First-principles data

## CdMgS3Zn in P1, no. 1
HSE06 hybrid DFT results
lowest optical phonon at the zone centre (negative if imaginary): 56.77 cm⁻¹

## S2Sb2Se in R-3m, no. 166, -2.25% biaxial strain in the (0001) plane
r²SCAN+D3(BJ) results
remark: without LO-TO splitting
highest zone-center phonon: 298 cm-1